Computed values

CsRb3PbCl6 (space group R-3c) | DFT (PBE) | electron effective mass 1.34 m₀
GeAsSe (space group Pnna) | PBE+D3(BJ) | electron effective mass 0.42 m₀